Calculated properties

| compound | space group | system | theory | remark | result |
|---|---|---|---|---|---|
| the reaction NH3* + Cl* → NH2* + HCl* on Ir(111) precovered with 7.8 Cl per nm² | - | 1.03 nm² cell | RPBE//rev-vdW-DF2 | the layer rearranges into a higher form than its reference, and a lower one may exist; the barrier may be too high, as the path starts above the reactants' lowest state; the search may have missed a lower arrangement of the layer | activation energy relative to the separately adsorbed reactants 1.26 eV; ETS − E(separately adsorbed products) 0.29 eV |
| gaseous Mo(SiCl2I)I3 | - | - | PW6B95-D3(BJ)//ωB97X-D3(BJ) | the singlet is spin-contaminated, so the true gap may be twice this | ES − ET 28.0 kJ/mol |
| clean Al(111) | - | ordered monolayer of the carboxylic acid C12H22O2 (R-COOH → RCOO* + ½ H2, R = undec-10-enyl), surface density 4.84 molecules per nm², 1 in each cell | rev-vdW-DF2 | not checked against measurements | WF of the uncoated surface 4.32 eV |
| aqueous-phase scission of the silicon–germanium bond in SiF3-Ge(SiH3)3 (a molecular model for SiGe) by the F⁻ ion | - | plus 3 explicit H2O, etchant conc. 1 M, proceeding associatively | ωB97M-V/C-PCM//B3LYP-D4 | this method missed its lab check; no saddle was found, so a constrained structure stands in for it | Gibbs free energy of the first transition state (Si-F bond formation) relative to the separated reactants at 25 °C 36.2 kJ/mol |
| H-covered GaAs(110) at a coverage of 13.3 H atoms/nm², starting from the clean surface | - | removal of one surface atom as GaH2(g), periodic surface cell, 1.35 nm² in area | rev-vdW-DF2//r²SCAN+rVV10 | not checked against measurements; a rebuilt layer, which a real surface needn't reach; an upper bound | energy required for removal at the least strongly held site found, any ligands being taken from the surface 3.38 eV |
| gas-phase reaction HfCp2Cl2 + Si(NH2)4 → Hf(NH2)CpCl2 + Si(NH2)3(cyclo[CHCHCHCHCH]) | - | second reactant: a molecular model of an amino group; surface modeled: silicon nitride | transition-state theory with Eckart tunneling on ωB97M-V//ωB97X-D3(BJ) | not checked against measurements; another of the model's groups binds in the highest saddle, which may lie too low | log₁₀[k∞(100 °C)/(cm³ molec⁻¹ s⁻¹)] -32.9; log₁₀[k∞(200 °C)/(cm³ molec⁻¹ s⁻¹)] -29.6; log₁₀[k∞(300 °C)/(cm³ molec⁻¹ s⁻¹)] -27.4; log₁₀[k∞(400 °C)/(cm³ molec⁻¹ s⁻¹)] -25.8 |
| α-quartz SiO2(0001) with 9.7 geminal silanols per nm² | - | ordered monolayer of the aminosilane C10H16F9NSi (O-H* + R-SiMe2(NMe2) → O-SiMe2R* + HNMe2, R = 1H,1H,2H,2H-perfluorohexyl), 2.44 molecules per nm², 2 per cell | r²SCAN+rVV10 on rev-vdW-DF2 geometries | this kind of calculation missed its lab check; such changes were mostly too negative | work function change upon coating (vacuum level shift, no band bending) -0.01 eV |
| hydroxylated α-Al2O3(0001) surface with 15.3 bridging OH groups per nm² | - | C atom (bonded to 3 H and O; one of 4 alike) of intact adsorbed Ti(OMe)4, surface concentration Γ = 0.73 nm⁻² | r²SCAN ΔSCF on r²SCAN+rVV10 geometries | not checked against measurements | core-level C 1s binding-energy shift (relative to C bonded to 3 H and O in gaseous Ti(OMe)4) -0.90 eV; initial-state part of the C 1s shift (relative to C bonded to 3 H and O in gaseous Ti(OMe)4) 0.01 eV; final-state (screening) part of the C 1s shift (relative to C bonded to 3 H and O in gaseous Ti(OMe)4) -0.91 eV |
| AlN(10-10), with one OH on each top Al and one H on each top N | - | reaction O-H* + Si2Cl6 → O-Si(SiCl3)Cl2* + HCl (first ligand exchange; SiCl3 = trichlorosilyl), 0.93 nm² cell | r²SCAN+rVV10 | this method missed its lab check on barriers; a barrierless path may exist; a lower path may exist | Ea from the adsorbed state 0.41 eV; transition state energy with respect to the isolated reactants -0.26 eV; backward barrier from an intermediate 1.13 eV; energetic span δE, max(Ej − Ei) with state j after state i, desorption included 0.57 eV |
| TiTaN2 | I41/amd | Ag migration by the vacancy mechanism, an ordered alloy, on N's site, paired with a vacancy of N | r2SCAN | not checked against measurements | impurity–vacancy binding energy (positive if attractive) 0.24 eV |
| surface step SiH3CH3* → CH3* + SiH3* on Si-terminated tetragonal WSi2(112) with a preadsorbed F coverage of 16.9 nm⁻² | - | slab area 1.24 × 10⁻¹⁴ cm² per cell | r²SCAN+rVV10//rev-vdW-DF2 | the same calculation in rev-vdW-DF2 missed its lab check on clean surfaces' barriers; the layer has a lower arrangement that the search missed; the barrier may be too high, as the path starts above the reactants' lowest state; the surface itself rearranges; counts from the reactant's rearranged layer; the top may be too high, as its layer is in a higher form than the reactant's; may include a further rebuilding of the surface; only an estimate, as no saddle converged; it binds differently on the clean surface | ΔΔE_TS (covered − clean, each vs. gas phase) 4.83 eV |
| baddeleyite (ZrO2) | - | oxygen vacancy defect complexed with gallium substituting for zirconium, defect charge -3, O site with CN = 3, host d(O–Zr) = 2.05–2.16 Å | r2SCAN | - | O Bader charge (one atom, 3.1 Å from the defect center) -1.38 e; O Bader charge (one atom, 3.2 Å from the defect center) -1.32 e; q_Bader(O) for one atom 3.3 Å from the defect center (lower of 2 distinct values at this distance) -1.40 e; average Bader charge of 3 O atoms 3.3 Å from the defect center (higher-valued of 2 types at that distance) -1.32 e; average partial charge from Bader analysis of 2 oxygen atoms 3.5 Å away from the defect center -1.31 e; Zr Bader charge (one atom, 3.7 Å from the defect center) 2.47 e |